Calculated properties

Task: estimate the r2SCAN meta-GGA result for chromium at an interstitial site (Cr<sub>i</sub>) in wolfram in #223 (remark: not checked against measurements).
Answer: solution energy of Cr relative to bulk Cr 6.04 eV

Q: What does r²SCAN on r²SCAN+rVV10 geometries give for a surface Ge atom (bonded to 3 Ge, and to O of the adsorbate; 0.6 Å below the adsorbate-free surface's top heavy atom) beside intact adsorbed hexafluoroacetylacetone (enol) on clean Ge(100)-p(2×2) with buckled dimers (surface coverage 0.78 nm⁻²)?
A: The Q<sub>Bader</sub> of Ge (ground state) is 0.52 e and the Q<sub>Bader</sub> of Ge (final state, incl. core-hole charge) is 0.30 e.